GGA-PBE run on MgAl₂, (0001) slab, approximately 7 Å thick, {111} in cubic notation, with indium replacing the outermost aluminum finished: N(E) within ~0.2 eV of EF = 0.520 states/eV per atom
rSCAN run on Cu (Fm-3m), (111) surface, 12.6 Å film finished: N(E) within ~0.2 eV of EF = 0.295 states/eV per atom
GGA-PBEsol run on Pb, (0001) film, about 12 Å thick finished: N(E) within ~0.2 eV of EF = 0.516 states/eV per atom
GGA-PBEsol run on Nb₂CN (100) surface (Imm2), 7.4 Å slab finished: N(E) within ~0.2 eV of EF = 0.714 states/eV per atom
DFT-LDA run on Hf2SSe2Te (Pm) (remark: doubtful) finished: N(E) within ~0.2 eV of EF = 0.117 states/eV per atom
DFT-LDA run on Ti₄InC₂Sb (112̄0) surface (P6̄m2), 4.8 Å slab finished: N(E) within ~0.2 eV of EF = 0.713 states/eV per atom
GGA-PBEsol run on Sc₃In, (111) slab, thickness ≈ 8 Å, Al substituted for the outermost In finished: N(E) within ~0.2 eV of EF = 1.541 states/eV per atom
RPBE run on BaFe2S4 (I4/m) finished: N(E) within ~0.2 eV of EF = 0.624 states/eV per atom
GGA-PBEsol run on HfTiNbN₃ (Imm2) finished: N(E) within ~0.2 eV of EF = 0.353 states/eV per atom
GGA-PBEsol run on Pd₃P (010) surface (Pnma), 3.7 Å slab finished: N(E) within ~0.2 eV of EF = 0.771 states/eV per atom
AM05 run on LiVO₂ (112̄0) surface (R3̄m), 4.1 Å slab finished: N(E) within ~0.2 eV of EF = 0.227 states/eV per atom
GGA-PBEsol run on B20 NiSi (P2₁3) finished: N(E) within ~0.2 eV of EF = 0.342 states/eV per atom